Compound	Case	Functional	Remark	Result
aqueous SiF3-OB(OH)3⁻	dash indicates the target bond, before onset of attack	ωB97M-V/SMD//B3LYP-D4	continuum solvation is poor at so high a charge	bond order (Wiberg) of the Si–O linkage to the departing fragment 0.88; IAO charge on the central Si atom 2.11 e; IAO partial charge of the leaving oxygen atom -0.95 e; HOMO level -10.279 eV; energy of the lowest unoccupied molecular orbital (which may be diffuse) 0.675 eV
intermediate state in Si-O bond cleavage by HF2⁻(aq) in SiO2 represented by the cluster Si(OSiH3)(OH)F-OSiH3	3 further explicit waters, etchant at 1 mol/L, associative path; at this point: adduct	ωB97M-V/SMD//B3LYP-D4	-	bond order (Wiberg) of the Si–O linkage to the departing fragment 0.64; IAO charge on the central Si atom 1.94 e; IAO partial charge of the leaving oxygen atom -1.01 e
first intermediate in the aqueous cleavage of the Si-O bond of SiF2-O in the ring SiF2O(SiH2O)2 (a cluster model of strained SiO2) by water (helped by H3PO4)	3 further explicit waters, etchant at 1 mol/L, associative path; at this point: adduct	ωB97M-V/SMD//B3LYP-D4	-	bond order (Wiberg) of the Si–O linkage to the departing fragment 0.55; IAO charge on the central Si atom 1.98 e; IAO partial charge of the leaving oxygen atom -1.01 e
the first transition state in the aqueous cleavage of the Si-O bond of SiF3-OSiH3 (a cluster model of SiO2) by HF2⁻ with NH4⁺	3 further explicit waters, etchant at 1 mol/L, its parts already together, associative path; at this point: Si-F forms and H transfer	ωB97M-V/SMD//B3LYP-D4	-	bond order (Wiberg) of the Si–O linkage to the departing fragment 0.78; IAO charge on the central Si atom 2.08 e; IAO partial charge of the leaving oxygen atom -1.01 e; Si-F Wiberg bond order (forming bond) 0.16
first transition state in the aqueous cleavage of the Si-O bond of Si(CH3)3-OH (a cluster model of a low-k organosilicate) by F⁻	3 further explicit waters, etchant at 1 mol/L, associative path; at this point: Si-F forms	ωB97M-V/SMD//B3LYP-D4	-	bond order (Wiberg) of the Si–O linkage to the departing fragment 0.57; IAO charge on the central Si atom 1.56 e; IAO partial charge of the leaving oxygen atom -0.85 e; Si-F Wiberg bond order (forming bond) 0.15
the first intermediate in the aqueous cleavage of the Si-O bond of Si(OH)3-OZr(OH)3 (a cluster model of a silicate of Zr) by acid hydrolysis with H3O⁺	3 further explicit waters, etchant at 1 mol/L, associative path; at this point: adduct	ωB97M-V/SMD//B3LYP-D4	-	bond order (Wiberg) of the Si–O linkage to the departing fragment 0.60; IAO charge on the central Si atom 1.89 e; IAO partial charge of the leaving oxygen atom -0.84 e
the fourth transition state in the aqueous cleavage of the Si-O bond of Si(OH)2F-OSi(OH)3 (a cluster model of SiO2) by water (helped by H2SO4)	3 further explicit waters, etchant at 1 mol/L, its parts already together, associative path; at this point: Si-O breaks	ωB97M-V/SMD//B3LYP-D4	-	bond order (Wiberg) of the Si–O linkage to the departing fragment 0.22; IAO charge on the central Si atom 1.97 e; IAO partial charge of the leaving oxygen atom -0.87 e
the second transition state in the aqueous cleavage of the Si-O bond of Si(NH2)2(OH)-OSiH3 (a cluster model of silicon oxynitride) by HF with H3O⁺	3 further explicit waters, etchant at 1 mol/L, its parts already together, associative path; at this point: 2 H transfers	ωB97M-V/SMD//B3LYP-D4	-	bond order (Wiberg) of the Si–O linkage to the departing fragment 0.69; IAO charge on the central Si atom 1.86 e; IAO partial charge of the leaving oxygen atom -1.02 e
first transition state (TS1) for HF2⁻ attack on Si(OH)3-OSiH3 (a cluster representing SiO2) leading to Si–O bond rupture in water	3 further explicit waters, etchant at 1 mol/L, associative path; at this point: Si-F forms and H transfer	ωB97M-V/SMD//B3LYP-D4	-	bond order (Wiberg) of the Si–O linkage to the departing fragment 0.63; IAO charge on the central Si atom 1.90 e; IAO partial charge of the leaving oxygen atom -1.04 e; Si-F Wiberg bond order (forming bond) 0.23
the first intermediate in the aqueous cleavage of the Si-O bond of Si(OSiH3)2(OH)-OSiH3 (a cluster model of SiO2) by acid hydrolysis with H3O⁺	3 further explicit waters, etchant at 1 mol/L, associative path; at this point: adduct	ωB97M-V/SMD//B3LYP-D4	-	bond order (Wiberg) of the Si–O linkage to the departing fragment 0.61; IAO charge on the central Si atom 1.88 e; IAO partial charge of the leaving oxygen atom -1.03 e
second intermediate in the aqueous cleavage of the Si-O bond of SiF3-OAs(OH)2 (a cluster model of arsenic-doped oxide) by F⁻	3 further explicit waters, etchant at 1 mol/L, associative path; at this point: adduct	ωB97M-V/SMD//B3LYP-D4	-	bond order (Wiberg) of the Si–O linkage to the departing fragment 0.54; IAO charge on the central Si atom 1.96 e; IAO partial charge of the leaving oxygen atom -0.94 e
first intermediate in the aqueous cleavage of the Si-O bond of Si(OSiH3)2(NH2)-OSiH3 (a cluster model of silicon oxynitride) by acid hydrolysis with H3O⁺	3 further explicit waters, etchant at 1 mol/L, associative path; at this point: adduct	ωB97M-V/SMD//B3LYP-D4	-	bond order (Wiberg) of the Si–O linkage to the departing fragment 0.71; IAO charge on the central Si atom 1.87 e; IAO partial charge of the leaving oxygen atom -1.01 e
sixth intermediate in the aqueous cleavage of the Si-O bond of SiF3-OSi(NH2)3 (a cluster model of silicon oxynitride) by HF2⁻	3 further explicit waters, etchant at 1 mol/L, associative path; at this point: adduct	ωB97M-V/SMD//B3LYP-D4	-	bond order (Wiberg) of the Si–O linkage to the departing fragment 0.39; IAO charge on the central Si atom 2.00 e; IAO partial charge of the leaving oxygen atom -0.84 e
second transition state in the aqueous cleavage of the Si-O bond of Si(CH3)(OH)2-OSiH3 (a cluster model of a low-k organosilicate) by H2F3⁻	3 further explicit waters, etchant at 1 mol/L, associative path; at this point: H transfer	ωB97M-V/SMD//B3LYP-D4	-	bond order (Wiberg) of the Si–O linkage to the departing fragment 0.69; IAO charge on the central Si atom 1.81 e; IAO partial charge of the leaving oxygen atom -1.02 e
the first transition state in the aqueous cleavage of the Si-O bond of Si(OH)3-OSiH3 (a cluster model of SiO2) by acid hydrolysis with H3O⁺	no further explicit waters, etchant at 1 mol/L, associative path; at this point: Si-O forms	ωB97M-V/SMD//B3LYP-D4	-	bond order (Wiberg) of the Si–O linkage to the departing fragment 0.50; IAO charge on the central Si atom 1.98 e; IAO partial charge of the leaving oxygen atom -0.80 e; Si-O Wiberg bond order (forming bond) 0.05
second transition state in the aqueous cleavage of the Si-O bond of Si(OH)2-O in the ring Si(OH)2O(Si(OH)2O)2 (a cluster model of strained SiO2) by HF2⁻	3 further explicit waters, etchant at 1 mol/L, associative path; at this point: Si-O breaks and H transfer	ωB97M-V/SMD//B3LYP-D4	-	bond order (Wiberg) of the Si–O linkage to the departing fragment 0.35; IAO charge on the central Si atom 1.93 e; IAO partial charge of the leaving oxygen atom -0.92 e
third transition state in the aqueous cleavage of the Si-O bond of Si(OSiH3)2(OH)-OSiH3 (a cluster model of SiO2) by NH2OH (by its O)	3 further explicit waters, etchant at 1 mol/L, associative path; at this point: Si-O breaks	ωB97M-V/SMD//B3LYP-D4	-	bond order (Wiberg) of the Si–O linkage to the departing fragment 0.23; IAO charge on the central Si atom 1.88 e; IAO partial charge of the leaving oxygen atom -0.86 e
third transition state in the aqueous cleavage of the Si-O bond of Si(OH)2-O in the ring Si(OH)2O(SiH2O)3 (a cluster model of SiO2) by acid hydrolysis with H3O⁺	3 further explicit waters, etchant at 1 mol/L, associative path; at this point: Si-O breaks and H transfer	ωB97M-V/SMD//B3LYP-D4	-	bond order (Wiberg) of the Si–O linkage to the departing fragment 0.32; IAO charge on the central Si atom 1.90 e; IAO partial charge of the leaving oxygen atom -0.84 e
the second transition state in the aqueous cleavage of the Si-O bond of Si(CH3)(OH)2-OSiH3 (a cluster model of a low-k organosilicate) by HO2⁻ (keeping its O-O bond)	3 further explicit waters, etchant at 1 mol/L, associative path; at this point: Si-O breaks	ωB97M-V/SMD//B3LYP-D4	-	bond order (Wiberg) of the Si–O linkage to the departing fragment 0.22; IAO charge on the central Si atom 1.77 e; IAO partial charge of the leaving oxygen atom -1.02 e
first transition state in the aqueous cleavage of the Si-O bond of Si(OH)3-OAl(OH)2(H2O) (a cluster model of a silicate of Al) by F⁻	3 further explicit waters, etchant at 1 mol/L, associative path; at this point: Si-F forms	ωB97M-V/SMD//B3LYP-D4	-	bond order (Wiberg) of the Si–O linkage to the departing fragment 0.58; IAO charge on the central Si atom 1.92 e; IAO partial charge of the leaving oxygen atom -0.89 e; Si-F Wiberg bond order (forming bond) 0.22
the second transition state in the aqueous cleavage of the Si-O bond of SiH-O at a corner of the cage Si4O6, whose other corners bear H (a cluster model of hydrogen silsesquioxane) by water	3 further explicit waters, in pure water, associative path; at this point: 2 H transfers	ωB97M-V/SMD//B3LYP-D4	-	bond order (Wiberg) of the Si–O linkage to the departing fragment 0.66; IAO charge on the central Si atom 1.58 e; IAO partial charge of the leaving oxygen atom -1.01 e
TS2 of the aqueous Si(OH)3-OSiH3 + F⁻ reaction (Si–O cleavage, cluster model of SiO2)	1 further explicit water, etchant at 1 mol/L, associative path; at this point: Si-O breaks	ωB97M-V/SMD//B3LYP-D4	-	bond order (Wiberg) of the Si–O linkage to the departing fragment 0.17; IAO charge on the central Si atom 1.96 e; IAO partial charge of the leaving oxygen atom -1.08 e
first transition state in the aqueous cleavage of the Si-O bond of SiF3-OAs(OH)2 (a cluster model of arsenic-doped oxide) by water	3 further explicit waters, in pure water, associative path; at this point: Si-O forms	ωB97M-V/SMD//B3LYP-D4	-	bond order (Wiberg) of the Si–O linkage to the departing fragment 0.80; IAO charge on the central Si atom 2.05 e; IAO partial charge of the leaving oxygen atom -0.97 e; Si-O Wiberg bond order (forming bond) 0.22
first transition state in the aqueous cleavage of the Si-O bond of SiF3-OSi(OH)3 (a cluster model of SiO2) by water (helped by H2PO4⁻)	3 further explicit waters, etchant at 1 mol/L, associative path; at this point: Si-O forms	ωB97M-V/SMD//B3LYP-D4	the vibrations don't confirm a saddle	bond order (Wiberg) of the Si–O linkage to the departing fragment 0.77; IAO charge on the central Si atom 2.09 e; IAO partial charge of the leaving oxygen atom -1.03 e; Si-O Wiberg bond order (forming bond) 0.19